{"formula": "TaAs (tantalum monoarsenide)", "sg": "I4₁md", "case": "freestanding [110]-oriented nanowire, 0.43 nm in diameter,, modeled as a periodic Ta₂As₂ cell of 4 atoms", "xc": "r2SCAN", "remark": "magnetic here, unlike the bulk, perhaps spuriously", "density of states at the Fermi level [states/(eV atom)]": 0.315}